Computed values

formula	system	theory	remark	initial-state ΔBE(In 1s) vs. the In mean in the defect-free film [eV]	defect-induced initial-state shift in the In 1s binding energy of the same atom [eV]
amorphous In₂O₃ (a-In₂O₃)	In atom (bonded to 6 O; 3.79 Å from the defect) at an O vacancy holding one H (charge +1; as H on metal; the missing O was bonded to 4 In; nearest metals In at 2.1 Å, In at 2.1 Å, In at 2.4 Å, In at 2.5 Å and In at 3.5 Å)	r2SCAN meta-GGA	not checked against measurements; a learned potential made the glass; without the cell's charged background, about 0.2 eV higher per unit of positive charge; with the core hole its sign may differ	0.09	0.02
amorphous oxide of In and Zn in the atomic ratio 5:1	In atom (bonded to 6 O; 2.90 Å from the defect) at interstitial H (charge +1; as a hydroxyl; nearest metals In at 2.7 Å, Zn at 2.7 Å, In at 2.8 Å, In at 2.9 Å and In at 3.2 Å)	r2SCAN meta-GGA	not checked against measurements; a learned potential made the glass; includes a lasting rearrangement of the glass; without the cell's charged background, about 0.2 eV higher per unit of positive charge; with the core hole its sign may differ	0.20	0.05